Relaxed structures from a DFT study of the reaction AsH2C(CH3)3(g) + Cl* → AsHC(CH3)3* + HCl(g) (exchange with a surface group; the molecule's H atom bonds to the surface group's Cl atom, and the rest of the molecule stays on the surface) at a surface Ga atom on otherwise clean GaP(001)-2×4 with mixed dimers; a neighbouring P bears H

They can include metastable forms, forms that only their symmetry keeps from distorting, and reference structures, such as a clean host or a free molecule. Many lattices were held, and may come from another functional. Learned potentials proposed many of the starting structures, and made any amorphous part.

A slab (1 As, 4 C, 1 Cl, 50 Ga, 36 H and 50 P atoms), relaxed in r2SCAN+rVV10 with the first 56 atoms held:
142
Lattice="15.3776 0 0 0 15.3776 0 0 0 25" pbc="T T F"
H 0.835 0 6
H 3.01 0 6
H 6.854 0 6
H 8.524 0 6
H 10.698 0 6
H 14.543 0 6
H 3.01 3.844 6
H 4.679 3.844 6
H 6.854 3.844 6
H 10.698 3.844 6
H 12.368 3.844 6
H 14.543 3.844 6
H 0.835 7.689 6
H 3.01 7.689 6
H 6.854 7.689 6
H 8.524 7.689 6
H 10.698 7.689 6
H 14.543 7.689 6
H 3.01 11.533 6
H 4.679 11.533 6
H 6.854 11.533 6
H 10.698 11.533 6
H 12.368 11.533 6
H 14.543 11.533 6
P 1.922 0 6.929
P 5.767 0 6.929
P 9.611 0 6.929
P 13.455 0 6.929
P 1.922 3.844 6.929
P 5.767 3.844 6.929
P 9.611 3.844 6.929
P 13.455 3.844 6.929
P 1.922 7.689 6.929
P 5.767 7.689 6.929
P 9.611 7.689 6.929
P 13.455 7.689 6.929
P 1.922 11.533 6.929
P 5.767 11.533 6.929
P 9.611 11.533 6.929
P 13.455 11.533 6.929
Ga 1.922 1.922 8.288
Ga 5.767 1.922 8.288
Ga 9.611 1.922 8.288
Ga 13.455 1.922 8.288
Ga 1.922 5.767 8.288
Ga 5.767 5.767 8.288
Ga 9.611 5.767 8.288
Ga 13.455 5.767 8.288
Ga 1.922 9.611 8.288
Ga 5.767 9.611 8.288
Ga 9.611 9.611 8.288
Ga 13.455 9.611 8.288
Ga 1.922 13.455 8.288
Ga 5.767 13.455 8.288
Ga 9.611 13.455 8.288
Ga 13.455 13.455 8.288
P 3.849 1.92 9.618
P 11.561 1.91 9.618
P 7.707 1.972 9.622
P 7.705 5.721 9.601
P 3.85 5.772 9.627
P 11.559 5.771 9.625
P 3.852 9.598 9.616
P 11.56 9.593 9.622
P 7.706 9.66 9.625
P 7.705 13.406 9.602
P 3.848 13.469 9.622
P 11.563 13.47 9.627
P 0.022 1.964 9.733
P 0.021 5.736 9.745
P 0.022 9.641 9.734
P 0.019 13.429 9.74
Ga 3.907 0.012 10.945
Ga 7.735 7.678 10.888
Ga 7.737 15.367 10.881
Ga 11.664 0.01 10.959
Ga 3.903 3.841 11.005
Ga 11.531 3.832 10.99
Ga 7.763 3.861 11.024
Ga 3.92 7.689 10.951
Ga 11.64 7.683 10.959
Ga 3.915 11.529 10.973
Ga 7.763 11.547 11.024
Ga 11.53 11.528 10.976
Ga 0.041 0.015 11.118
Ga 0.05 7.695 11.129
Ga 0.082 3.844 11.214
Ga 0.08 11.53 11.187
P 5.844 7.638 12.227
P 9.667 7.624 12.2
P 5.836 15.339 12.221
P 9.681 15.337 12.183
P 5.854 3.884 12.357
P 9.63 3.886 12.401
P 5.848 11.585 12.359
P 9.634 11.58 12.395
P 2.058 0.045 12.499
P 13.386 3.824 12.53
P 2.085 7.689 12.494
P 13.444 7.687 12.548
P 13.402 11.518 12.529
P 13.459 0.043 12.56
P 2.095 3.839 12.591
P 2.081 11.524 12.569
Ga 3.115 13.508 13.406
Ga 12.378 13.493 13.412
Ga 3.244 1.915 13.527
Ga 12.305 5.767 13.461
Ga 3.172 9.576 13.477
Ga 12.31 9.582 13.485
Ga 9.542 1.845 13.595
Ga 5.928 1.867 13.599
Ga 12.236 1.919 13.552
Ga 3.086 5.788 13.605
Ga 9.701 9.533 13.565
Ga 5.776 9.556 13.568
Ga 5.641 5.821 13.789
Ga 9.751 5.836 13.842
Ga 5.62 13.521 13.8
Ga 9.868 13.535 13.795
Ga 7.741 14.494 14.72
H 14.777 5.646 14.759
H 0.205 8.087 14.831
P 7.736 8.961 14.857
P 7.741 1.451 15.104
Ga 7.673 6.453 15.134
C 14.627 5.701 15.843
C 0.088 8.071 15.919
As 2.055 6.017 15.963
H 13.603 6.048 16.038
H 7.761 9.61 16.114
H 14.713 4.689 16.25
H 14.461 8.447 16.152
H 0.811 8.766 16.359
C 0.24 6.664 16.489
H 2.184 4.786 16.829
H 2.925 6.921 16.803
Cl 7.666 6.259 17.334
C 0.105 6.667 18.004
H 14.48 7.02 18.275
H 0.23 5.667 18.427
H 0.831 7.335 18.475

A slab (1 As, 4 C, 1 Cl, 50 Ga, 36 H and 50 P atoms), relaxed in r2SCAN+rVV10 with the first 56 atoms held:
142
Lattice="15.3776 0 0 0 15.3776 0 0 0 25" pbc="T T F"
H 0.835 0 6
H 3.01 0 6
H 6.854 0 6
H 8.524 0 6
H 10.698 0 6
H 14.543 0 6
H 3.01 3.844 6
H 4.679 3.844 6
H 6.854 3.844 6
H 10.698 3.844 6
H 12.368 3.844 6
H 14.543 3.844 6
H 0.835 7.689 6
H 3.01 7.689 6
H 6.854 7.689 6
H 8.524 7.689 6
H 10.698 7.689 6
H 14.543 7.689 6
H 3.01 11.533 6
H 4.679 11.533 6
H 6.854 11.533 6
H 10.698 11.533 6
H 12.368 11.533 6
H 14.543 11.533 6
P 1.922 0 6.929
P 5.767 0 6.929
P 9.611 0 6.929
P 13.455 0 6.929
P 1.922 3.844 6.929
P 5.767 3.844 6.929
P 9.611 3.844 6.929
P 13.455 3.844 6.929
P 1.922 7.689 6.929
P 5.767 7.689 6.929
P 9.611 7.689 6.929
P 13.455 7.689 6.929
P 1.922 11.533 6.929
P 5.767 11.533 6.929
P 9.611 11.533 6.929
P 13.455 11.533 6.929
Ga 1.922 1.922 8.288
Ga 5.767 1.922 8.288
Ga 9.611 1.922 8.288
Ga 13.455 1.922 8.288
Ga 1.922 5.767 8.288
Ga 5.767 5.767 8.288
Ga 9.611 5.767 8.288
Ga 13.455 5.767 8.288
Ga 1.922 9.611 8.288
Ga 5.767 9.611 8.288
Ga 9.611 9.611 8.288
Ga 13.455 9.611 8.288
Ga 1.922 13.455 8.288
Ga 5.767 13.455 8.288
Ga 9.611 13.455 8.288
Ga 13.455 13.455 8.288
P 3.847 1.923 9.618
P 11.559 1.906 9.613
P 7.706 1.974 9.623
P 7.705 5.723 9.601
P 3.851 5.77 9.626
P 11.557 5.774 9.624
P 3.856 9.59 9.625
P 11.558 9.6 9.621
P 7.706 9.664 9.627
P 7.705 13.408 9.602
P 3.848 13.468 9.621
P 11.563 13.472 9.628
P 0.02 1.963 9.73
P 0.021 5.735 9.746
P 0.022 9.643 9.732
P 0.018 13.43 9.739
Ga 3.905 0.013 10.942
Ga 7.731 7.681 10.884
Ga 7.733 15.368 10.882
Ga 11.662 0.012 10.961
Ga 3.879 3.847 11.01
Ga 11.53 3.828 10.978
Ga 7.752 3.865 11.025
Ga 3.914 7.671 10.965
Ga 11.649 7.689 10.952
Ga 3.915 11.53 10.972
Ga 11.53 11.533 10.978
Ga 7.762 11.551 11.027
Ga 0.041 0.016 11.117
Ga 0.073 7.698 11.127
Ga 0.094 3.838 11.213
Ga 0.081 11.532 11.185
P 5.855 7.635 12.246
P 9.669 7.642 12.194
P 5.833 15.339 12.221
P 9.678 15.34 12.186
P 5.841 3.874 12.348
P 9.629 3.88 12.39
P 5.849 11.592 12.356
P 9.633 11.589 12.399
P 2.056 0.045 12.497
P 13.38 3.81 12.507
P 2.087 7.673 12.498
P 13.452 7.704 12.533
P 13.402 11.527 12.528
P 13.456 0.048 12.562
P 2.087 3.852 12.591
P 2.077 11.53 12.565
Ga 12.39 5.769 13.435
Ga 3.111 13.51 13.408
Ga 12.375 13.5 13.419
Ga 3.225 1.928 13.515
Ga 3.146 9.571 13.46
Ga 12.33 9.593 13.493
Ga 9.532 1.846 13.597
Ga 5.896 1.865 13.6
Ga 12.23 1.919 13.562
Ga 9.726 9.549 13.571
Ga 5.714 9.572 13.571
Ga 5.397 5.784 13.75
Ga 2.864 5.792 13.814
Ga 9.869 5.829 13.8
Ga 5.614 13.523 13.8
Ga 9.862 13.543 13.805
H 15.136 5.575 14.38
Ga 7.608 6.495 14.7
Ga 7.729 14.503 14.728
P 7.72 8.992 14.825
H 0.21 8.038 14.863
P 7.725 1.464 15.102
C 14.872 5.437 15.432
H 13.778 5.585 15.545
H 15.078 4.395 15.696
C 15.318 7.856 15.908
H 14.244 8.063 16.016
As 2.222 6.163 16.141
H 7.739 9.492 16.149
C 0.234 6.418 16.325
H 0.483 8.57 16.535
H 2.291 4.72 16.612
H 3.757 7.565 16.891
Cl 4.746 8.435 17.159
C 15.243 6.203 17.788
H 14.168 6.376 17.93
H 0.084 5.182 18.113
H 0.405 6.891 18.444

A slab (1 As, 4 C, 1 Cl, 50 Ga, 36 H and 50 P atoms), relaxed in r2SCAN+rVV10 with the first 56 atoms held:
142
Lattice="15.3776 0 0 0 15.3776 0 0 0 25" pbc="T T F"
H 0.835 0 6
H 3.01 0 6
H 6.854 0 6
H 8.524 0 6
H 10.698 0 6
H 14.543 0 6
H 3.01 3.844 6
H 4.679 3.844 6
H 6.854 3.844 6
H 10.698 3.844 6
H 12.368 3.844 6
H 14.543 3.844 6
H 0.835 7.689 6
H 3.01 7.689 6
H 6.854 7.689 6
H 8.524 7.689 6
H 10.698 7.689 6
H 14.543 7.689 6
H 3.01 11.533 6
H 4.679 11.533 6
H 6.854 11.533 6
H 10.698 11.533 6
H 12.368 11.533 6
H 14.543 11.533 6
P 1.922 0 6.929
P 5.767 0 6.929
P 9.611 0 6.929
P 13.455 0 6.929
P 1.922 3.844 6.929
P 5.767 3.844 6.929
P 9.611 3.844 6.929
P 13.455 3.844 6.929
P 1.922 7.689 6.929
P 5.767 7.689 6.929
P 9.611 7.689 6.929
P 13.455 7.689 6.929
P 1.922 11.533 6.929
P 5.767 11.533 6.929
P 9.611 11.533 6.929
P 13.455 11.533 6.929
Ga 1.922 1.922 8.288
Ga 5.767 1.922 8.288
Ga 9.611 1.922 8.288
Ga 13.455 1.922 8.288
Ga 1.922 5.767 8.288
Ga 5.767 5.767 8.288
Ga 9.611 5.767 8.288
Ga 13.455 5.767 8.288
Ga 1.922 9.611 8.288
Ga 5.767 9.611 8.288
Ga 9.611 9.611 8.288
Ga 13.455 9.611 8.288
Ga 1.922 13.455 8.288
Ga 5.767 13.455 8.288
Ga 9.611 13.455 8.288
Ga 13.455 13.455 8.288
P 3.85 1.916 9.62
P 11.562 1.908 9.619
P 7.705 1.971 9.626
P 7.704 5.718 9.6
P 3.852 5.775 9.627
P 11.558 5.771 9.619
P 3.851 9.599 9.621
P 11.562 9.596 9.624
P 7.705 9.658 9.627
P 7.704 13.407 9.6
P 3.85 13.47 9.623
P 11.564 13.466 9.624
P 0.021 1.959 9.729
P 0.02 5.742 9.743
P 0.02 9.648 9.732
P 0.019 13.425 9.742
Ga 7.74 7.673 10.889
Ga 7.74 15.364 10.884
Ga 3.909 0.009 10.952
Ga 11.663 0.003 10.955
Ga 3.915 3.839 10.997
Ga 11.532 3.836 10.982
Ga 7.765 3.862 11.026
Ga 3.921 7.69 10.956
Ga 11.638 7.681 10.952
Ga 3.918 11.533 10.976
Ga 11.535 11.529 10.983
Ga 7.775 11.55 11.022
Ga 0.039 0.01 11.118
Ga 0.036 7.704 11.125
Ga 0.08 3.844 11.198
Ga 0.078 11.529 11.197
P 5.848 7.63 12.238
P 9.671 7.632 12.188
P 5.839 15.339 12.226
P 9.683 15.336 12.187
P 5.859 3.889 12.372
P 9.634 3.878 12.398
P 5.858 11.587 12.356
P 9.639 11.574 12.391
P 2.057 0.04 12.504
P 13.396 3.823 12.523
P 2.067 7.701 12.504
P 13.429 7.689 12.533
P 13.395 11.508 12.535
P 13.459 0.031 12.556
P 2.088 3.832 12.577
P 2.094 11.522 12.568
Ga 3.174 5.787 13.447
Ga 12.33 5.766 13.442
Ga 3.123 13.505 13.412
Ga 12.387 13.479 13.422
Ga 3.251 1.909 13.528
Ga 12.245 1.913 13.527
Ga 3.211 9.579 13.488
Ga 9.563 1.842 13.604
Ga 5.939 1.864 13.61
Ga 9.826 9.534 13.562
Ga 5.826 9.558 13.567
Ga 12.407 9.579 13.621
Ga 5.725 5.826 13.842
Ga 9.78 5.839 13.805
Ga 5.631 13.518 13.805
Ga 9.874 13.525 13.788
Ga 7.757 14.493 14.724
P 7.806 8.986 14.837
H 0.725 9.782 14.803
H 15.357 7.34 14.879
P 7.754 1.451 15.11
Ga 7.771 6.499 15.158
C 0.845 9.749 15.892
C 0.06 7.363 15.97
As 13.417 9.37 15.975
H 1.871 9.431 16.122
H 7.785 9.617 16.104
H 1.063 7.009 16.239
H 0.723 10.766 16.277
H 14.713 6.656 16.388
C 15.242 8.77 16.526
H 12.559 8.425 16.779
H 13.229 10.584 16.855
Cl 7.807 6.306 17.352
C 15.343 8.782 18.045
H 0.967 8.448 18.34
H 14.619 8.104 18.504
H 15.189 9.783 18.456

A slab (1 As, 4 C, 1 Cl, 50 Ga, 36 H and 50 P atoms), relaxed in r2SCAN+rVV10 with the first 56 atoms held:
142
Lattice="15.3776 0 0 0 15.3776 0 0 0 25" pbc="T T F"
H 0.835 0 6
H 3.01 0 6
H 6.854 0 6
H 8.524 0 6
H 10.698 0 6
H 14.543 0 6
H 3.01 3.844 6
H 4.679 3.844 6
H 6.854 3.844 6
H 10.698 3.844 6
H 12.368 3.844 6
H 14.543 3.844 6
H 0.835 7.689 6
H 3.01 7.689 6
H 6.854 7.689 6
H 8.524 7.689 6
H 10.698 7.689 6
H 14.543 7.689 6
H 3.01 11.533 6
H 4.679 11.533 6
H 6.854 11.533 6
H 10.698 11.533 6
H 12.368 11.533 6
H 14.543 11.533 6
P 1.922 0 6.929
P 5.767 0 6.929
P 9.611 0 6.929
P 13.455 0 6.929
P 1.922 3.844 6.929
P 5.767 3.844 6.929
P 9.611 3.844 6.929
P 13.455 3.844 6.929
P 1.922 7.689 6.929
P 5.767 7.689 6.929
P 9.611 7.689 6.929
P 13.455 7.689 6.929
P 1.922 11.533 6.929
P 5.767 11.533 6.929
P 9.611 11.533 6.929
P 13.455 11.533 6.929
Ga 1.922 1.922 8.288
Ga 5.767 1.922 8.288
Ga 9.611 1.922 8.288
Ga 13.455 1.922 8.288
Ga 1.922 5.767 8.288
Ga 5.767 5.767 8.288
Ga 9.611 5.767 8.288
Ga 13.455 5.767 8.288
Ga 1.922 9.611 8.288
Ga 5.767 9.611 8.288
Ga 9.611 9.611 8.288
Ga 13.455 9.611 8.288
Ga 1.922 13.455 8.288
Ga 5.767 13.455 8.288
Ga 9.611 13.455 8.288
Ga 13.455 13.455 8.288
P 3.851 1.909 9.616
P 11.561 1.919 9.617
P 7.704 1.97 9.623
P 7.704 5.718 9.601
P 3.852 5.772 9.625
P 11.562 5.775 9.629
P 3.851 9.594 9.625
P 11.56 9.598 9.617
P 7.703 9.658 9.626
P 7.705 13.406 9.602
P 3.849 13.463 9.625
P 11.563 13.474 9.625
P 0.019 1.962 9.732
P 0.02 5.737 9.744
P 0.02 9.64 9.733
P 0.02 13.427 9.739
Ga 7.735 7.675 10.89
Ga 7.739 15.366 10.883
Ga 3.908 0.004 10.951
Ga 11.66 0.017 10.953
Ga 3.917 3.833 10.986
Ga 11.541 3.84 11
Ga 7.77 3.859 11.025
Ga 3.922 7.683 10.96
Ga 11.647 7.692 10.957
Ga 3.914 11.526 10.982
Ga 7.765 11.547 11.023
Ga 11.529 11.531 10.968
Ga 0.039 0.013 11.117
Ga 0.037 7.696 11.132
Ga 0.076 3.843 11.21
Ga 0.08 11.529 11.185
P 5.847 7.619 12.246
P 9.672 7.64 12.182
P 5.839 15.335 12.225
P 9.682 15.342 12.186
P 5.859 3.882 12.365
P 9.635 3.884 12.394
P 5.854 11.579 12.363
P 9.636 11.586 12.392
P 2.057 0.035 12.504
P 13.389 3.836 12.542
P 2.067 7.679 12.51
P 13.434 7.695 12.547
P 13.401 11.523 12.52
P 13.457 0.044 12.553
P 2.102 3.824 12.565
P 2.081 11.515 12.576
Ga 3.117 13.499 13.414
Ga 12.378 13.494 13.407
Ga 3.255 1.903 13.524
Ga 12.252 1.925 13.544
Ga 3.198 5.769 13.467
Ga 3.179 9.565 13.487
Ga 12.32 9.591 13.483
Ga 5.938 1.861 13.606
Ga 9.561 1.851 13.601
Ga 12.422 5.774 13.6
Ga 5.789 9.549 13.573
Ga 9.715 9.539 13.558
Ga 9.869 5.845 13.779
Ga 5.627 13.517 13.806
Ga 9.872 13.538 13.793
Ga 5.755 5.809 13.853
Ga 7.75 14.497 14.724
H 0.711 5.356 14.806
H 0.123 7.842 14.948
P 7.761 8.963 14.858
P 7.751 1.455 15.108
Ga 7.842 6.453 15.133
C 0.815 5.343 15.896
As 13.425 5.946 15.96
C 0.218 7.777 16.036
H 1.862 5.561 16.15
H 7.777 9.62 16.111
H 0.602 4.325 16.239
H 1.254 8.032 16.294
H 14.944 8.53 16.49
C 15.285 6.376 16.552
H 12.644 6.981 16.732
H 13.086 4.772 16.848
Cl 7.912 6.241 17.331
C 15.372 6.313 18.07
H 15.142 5.314 18.448
H 1.016 6.562 18.383
H 14.695 7.026 18.546

A slab (1 As, 4 C, 1 Cl, 50 Ga, 36 H and 50 P atoms), relaxed in r2SCAN+rVV10 with the first 56 atoms held:
142
Lattice="15.3776 0 0 0 15.3776 0 0 0 25" pbc="T T F"
H 0.835 0 6
H 3.01 0 6
H 6.854 0 6
H 8.524 0 6
H 10.698 0 6
H 14.543 0 6
H 3.01 3.844 6
H 4.679 3.844 6
H 6.854 3.844 6
H 10.698 3.844 6
H 12.368 3.844 6
H 14.543 3.844 6
H 0.835 7.689 6
H 3.01 7.689 6
H 6.854 7.689 6
H 8.524 7.689 6
H 10.698 7.689 6
H 14.543 7.689 6
H 3.01 11.533 6
H 4.679 11.533 6
H 6.854 11.533 6
H 10.698 11.533 6
H 12.368 11.533 6
H 14.543 11.533 6
P 1.922 0 6.929
P 5.767 0 6.929
P 9.611 0 6.929
P 13.455 0 6.929
P 1.922 3.844 6.929
P 5.767 3.844 6.929
P 9.611 3.844 6.929
P 13.455 3.844 6.929
P 1.922 7.689 6.929
P 5.767 7.689 6.929
P 9.611 7.689 6.929
P 13.455 7.689 6.929
P 1.922 11.533 6.929
P 5.767 11.533 6.929
P 9.611 11.533 6.929
P 13.455 11.533 6.929
Ga 1.922 1.922 8.288
Ga 5.767 1.922 8.288
Ga 9.611 1.922 8.288
Ga 13.455 1.922 8.288
Ga 1.922 5.767 8.288
Ga 5.767 5.767 8.288
Ga 9.611 5.767 8.288
Ga 13.455 5.767 8.288
Ga 1.922 9.611 8.288
Ga 5.767 9.611 8.288
Ga 9.611 9.611 8.288
Ga 13.455 9.611 8.288
Ga 1.922 13.455 8.288
Ga 5.767 13.455 8.288
Ga 9.611 13.455 8.288
Ga 13.455 13.455 8.288
P 3.849 1.914 9.62
P 11.558 1.911 9.612
P 7.706 1.972 9.626
P 7.705 5.719 9.602
P 3.851 5.774 9.628
P 11.559 5.778 9.622
P 3.85 9.594 9.626
P 11.559 9.595 9.618
P 7.705 9.654 9.629
P 7.705 13.405 9.603
P 3.849 13.466 9.625
P 11.563 13.47 9.625
P 0.022 1.959 9.729
P 0.021 5.739 9.742
P 0.021 9.643 9.731
P 0.021 13.427 9.738
Ga 7.742 7.671 10.897
Ga 7.74 15.365 10.883
Ga 3.909 0.007 10.953
Ga 11.662 0.011 10.953
Ga 3.913 3.837 10.996
Ga 11.53 3.84 10.977
Ga 7.772 3.863 11.03
Ga 3.922 7.684 10.964
Ga 11.646 7.688 10.958
Ga 3.916 11.528 10.982
Ga 7.767 11.545 11.024
Ga 11.53 11.528 10.97
Ga 0.044 0.01 11.116
Ga 0.039 7.699 11.128
Ga 0.076 3.841 11.201
Ga 0.081 11.529 11.185
P 5.849 7.621 12.246
P 9.68 7.627 12.197
P 5.84 15.336 12.227
P 9.683 15.339 12.184
P 5.858 3.882 12.367
P 9.642 3.892 12.399
P 5.856 11.579 12.363
P 9.638 11.582 12.394
P 2.057 0.038 12.506
P 13.376 3.823 12.49
P 2.061 7.682 12.52
P 13.44 7.693 12.532
P 13.403 11.519 12.519
P 13.463 0.035 12.554
P 2.089 3.83 12.581
P 2.083 11.519 12.573
Ga 3.119 13.5 13.414
Ga 12.382 13.486 13.409
Ga 3.252 1.906 13.533
Ga 12.248 1.918 13.513
Ga 3.197 5.774 13.471
Ga 3.182 9.57 13.485
Ga 12.326 9.582 13.481
Ga 5.942 1.862 13.608
Ga 9.562 1.852 13.593
Ga 12.465 5.76 13.617
Ga 5.791 9.549 13.575
Ga 9.722 9.536 13.562
Ga 5.759 5.81 13.85
Ga 9.896 5.84 13.813
Ga 5.628 13.516 13.806
Ga 9.875 13.535 13.794
Ga 7.752 14.495 14.724
P 7.765 8.961 14.859
H 14.768 2.884 15.041
P 7.758 1.454 15.107
Ga 7.841 6.45 15.139
H 0.214 6.101 15.151
As 14.17 5.771 15.552
H 0.881 3.535 15.733
C 15.257 3.17 15.979
H 7.781 9.615 16.114
H 12.514 3.354 16.226
H 15.367 2.268 16.592
H 13.993 6.887 16.555
C 14.453 4.208 16.758
C 13.067 3.68 17.114
Cl 7.832 6.24 17.336
H 12.459 4.43 17.63
H 13.167 2.817 17.782
H 0.809 5.083 17.752
C 15.212 4.655 18.001
H 0.009 3.786 18.647
H 14.647 5.391 18.578

A slab (1 As, 4 C, 50 Ga, 35 H and 50 P atoms), relaxed in r2SCAN+rVV10 with the first 56 atoms held:
140
Lattice="15.3776 0 0 0 15.3776 0 0 0 25" pbc="T T F"
H 0.835 0 6
H 3.01 0 6
H 6.854 0 6
H 8.524 0 6
H 10.698 0 6
H 14.543 0 6
H 3.01 3.844 6
H 4.679 3.844 6
H 6.854 3.844 6
H 10.698 3.844 6
H 12.368 3.844 6
H 14.543 3.844 6
H 0.835 7.689 6
H 3.01 7.689 6
H 6.854 7.689 6
H 8.524 7.689 6
H 10.698 7.689 6
H 14.543 7.689 6
H 3.01 11.533 6
H 4.679 11.533 6
H 6.854 11.533 6
H 10.698 11.533 6
H 12.368 11.533 6
H 14.543 11.533 6
P 1.922 0 6.929
P 5.767 0 6.929
P 9.611 0 6.929
P 13.455 0 6.929
P 1.922 3.844 6.929
P 5.767 3.844 6.929
P 9.611 3.844 6.929
P 13.455 3.844 6.929
P 1.922 7.689 6.929
P 5.767 7.689 6.929
P 9.611 7.689 6.929
P 13.455 7.689 6.929
P 1.922 11.533 6.929
P 5.767 11.533 6.929
P 9.611 11.533 6.929
P 13.455 11.533 6.929
Ga 1.922 1.922 8.288
Ga 5.767 1.922 8.288
Ga 9.611 1.922 8.288
Ga 13.455 1.922 8.288
Ga 1.922 5.767 8.288
Ga 5.767 5.767 8.288
Ga 9.611 5.767 8.288
Ga 13.455 5.767 8.288
Ga 1.922 9.611 8.288
Ga 5.767 9.611 8.288
Ga 9.611 9.611 8.288
Ga 13.455 9.611 8.288
Ga 1.922 13.455 8.288
Ga 5.767 13.455 8.288
Ga 9.611 13.455 8.288
Ga 13.455 13.455 8.288
P 3.848 1.925 9.62
P 11.558 1.902 9.609
P 7.707 1.974 9.624
P 7.704 5.723 9.6
P 3.851 5.77 9.625
P 11.557 5.771 9.622
P 3.856 9.59 9.625
P 11.558 9.598 9.619
P 7.706 9.664 9.625
P 7.705 13.408 9.603
P 3.848 13.468 9.622
P 11.563 13.471 9.627
P 0.021 1.963 9.732
P 0.022 5.732 9.747
P 0.022 9.642 9.732
P 0.018 13.429 9.739
Ga 3.904 0.014 10.943
Ga 7.726 7.682 10.881
Ga 11.647 7.687 10.948
Ga 7.732 15.368 10.884
Ga 11.662 0.011 10.961
Ga 11.527 3.821 10.97
Ga 3.873 3.85 11.015
Ga 7.747 3.866 11.025
Ga 3.912 7.671 10.965
Ga 3.914 11.528 10.974
Ga 11.527 11.53 10.974
Ga 7.761 11.551 11.026
Ga 0.039 0.015 11.118
Ga 0.076 7.697 11.124
Ga 0.104 3.837 11.221
Ga 0.083 11.53 11.183
P 5.853 7.634 12.244
P 9.666 7.638 12.189
P 5.832 15.34 12.222
P 9.678 15.338 12.186
P 5.838 3.873 12.35
P 9.63 3.876 12.384
P 5.849 11.589 12.358
P 9.632 11.587 12.397
P 2.056 0.047 12.499
P 13.378 3.8 12.494
P 2.089 7.667 12.498
P 13.451 7.697 12.522
P 13.403 11.521 12.521
P 13.456 0.044 12.56
P 2.091 3.864 12.604
P 2.081 11.532 12.569
Ga 12.403 5.759 13.434
Ga 3.116 13.516 13.412
Ga 12.379 13.493 13.412
Ga 3.217 1.932 13.523
Ga 3.131 9.565 13.465
Ga 12.335 9.582 13.476
Ga 9.534 1.846 13.596
Ga 5.887 1.864 13.607
Ga 12.235 1.917 13.563
Ga 9.736 9.544 13.563
Ga 5.712 9.568 13.568
Ga 5.391 5.783 13.746
Ga 9.884 5.822 13.794
Ga 5.62 13.523 13.8
Ga 9.868 13.541 13.802
Ga 2.855 5.809 13.87
H 15.179 5.623 14.28
Ga 7.619 6.476 14.668
Ga 7.736 14.501 14.726
P 7.721 8.977 14.815
H 0.202 8.072 14.859
P 7.725 1.462 15.1
C 14.88 5.449 15.318
H 13.777 5.589 15.395
H 15.079 4.4 15.554
C 15.269 7.852 15.886
H 14.186 8.036 15.953
H 7.751 9.462 16.146
As 2.207 6.198 16.196
C 0.195 6.406 16.268
H 2.212 4.712 16.542
H 0.392 8.555 16.558
C 15.137 6.141 17.705
H 14.055 6.306 17.804
H 15.348 5.111 18.006
H 0.265 6.808 18.408
